- C6Na2Ta5 (R-3m, no. 166): r²SCAN net magnetic moment μ 0.0 μB/atom
- Ag16Cd7Ge8PdS32 (P1, no. 1): r2SCANh V/N 23 Å^3/atom
- RhTiCl6 (C2): r2SCAN+U V/N 24 Å^3/atom
- Os2IrP6 (Pnnm): r²SCAN incompressibility 211 GPa
- 1T-niobium ditelluride, (0001) slab: rev-vdW-DF2 electron work function 4.8 eV
- Cr5Ge3 (Cc, no. 9): r²SCAN formation energy per atom 0.0 eV atom⁻¹
- Cu2InTh (Fm-3m, no. 225): r²SCAN theoretical density 10.02 g/cm3, formation energy ΔEcp relative to the most competing phases 52 meV per atom, energy of cohesion 4.30 eV atom⁻¹, D(EF) 0.44 per eV per atom
- TiSb2 (titanium diantimonide) (C2/m, no. 12): GGA-PBEsol shear modulus of elasticity 44 GPa, elastic modulus (E) 114 GPa
- InN3O2P2 (P21/c, no. 14): r²SCAN calculated smallest valence-to-conduction band separation at the same k-point 2.11 eV
- Ga3Al5Sb8 (P-4): HSE calculated band gap 1.4 eV
- BeBr6Pt (Cm, no. 8), (0 1 0) slab: r²SCAN E_vac − E_VBM 6.9 eV
- brannerite-type zinc metavanadate: r²SCAN theoretical density 4.36 g/cm3, formation energy ΔEcp relative to the most competing phases 4 meV per atom, energy of cohesion 5.43 eV atom⁻¹ [experiment: ZnV2O6 (C2): density 4350 kg/m³, or 4.35 g/cm³]
- Be2F6Mg (Ibam, no. 72): r2SCAN+U, scaled to measurement Mn²⁺ emission energy (r2SCAN+U) 2.58 eV
- GaSe2 (P-1, no. 2): r2SCAN+rVV10 calculated band gap 0.7 eV
- INO4Y4 (P-3m1, no. 164): r2SCAN+rVV10 V/N 17 Å^3/atom
- Ba2FeMo2NiO12Sr2 (Pmmm, no. 47): r2SCAN+U theoretical density 6.13 g/cm3, formation energy ΔEcp relative to the most competing phases 16 meV per atom
- Ge7In7LiO28S (P1, no. 1), spin-unpolarized: r²SCAN formation energy per atom -1.8 eV atom⁻¹
- Ga2Zr (Cmmm, no. 65), (3 1 1) slab: r²SCAN specific surface energy 1.4 J/m2
- AlAsO4 (aluminum arsenate) (P-1, no. 2), Va_{O}^0: r²SCAN change in net spin moment caused by a single vacancy 0.00 Bohr magnetons
- TaOI3 (C2/m), (001) surface: r2SCAN+rVV10 specific surface energy 0.1 J/m2
- KS4SiY (P21, no. 4): r2SCAN+rVV10 formation energy per atom -1.7 eV atom⁻¹
- HgLi6O6Sr2 (R-3, no. 148): GGA-PBEsol V/N 11 Å^3/atom
- C3Cr4N (Fmm2, no. 42): r²SCAN net magnetic moment μ 0.0 μB/atom
- Sb7Te (R-3m, no. 166), (01-15) slab: r2SCAN+rVV10 specific surface energy 0.4 J/m2